Simulation summary

[HSE06 hybrid DFT] zinc-blende SiGe (space group F-43m), Co on Si's site, an ordered alloy, charge 0, spin 1/2, about C3v symmetry, nucleus: Si with 4 Ge at 2.39 to 2.41 Å, 3.97 Å from the atom with the most spin, mean of 3 alike (remark: may be spin-contaminated; the isotropic part lacks core polarization): principal ²⁹Si hyperfine value (smallest in size) = -16.8 MHz, principal ²⁹Si hyperfine value (middle in size) = -18.0 MHz, principal ²⁹Si hyperfine value (largest in size) = -25.0 MHz
[rev-vdW-DF2] AA-stacked parallel bilayer of GaS (AbbA AbbA), compressive normal stress of 8 GPa across the layers, letters run bottom to top, capital letters denote anions (remark: not checked against measurements): energy (enthalpy) relative to AbbA BccB stacking = 401.14 meV per unit cell, interlayer spacing between the facing atomic planes = 3.114 Å
[r2SCAN meta-GGA] orthorhombic IrSi (space group Pnma), added Ta atom, occupying an Ir site after displacing its Ir atom: Bader charge of Ta = 1.68 e, magnetic moment of Ta = 0 μB, relaxation volume = 25.5 Å³, shortest Ta-Ir distance = 2.61 Å, shortest Ta-Si distance = 2.65 Å
[DFT (PBEsol)] 5-atom iridium nucleus on the clean monoclinic WO3(001) surface, most stable cluster geometry obtained, surface reaction not included (remark: the same calculation in r2SCAN+rVV10 missed its lab check; an atom lies within the surface): binding energy per atom against isolated adatoms (positive if bound) = 1.25 eV, energy to detach one atom as an isolated adatom = 1.98 eV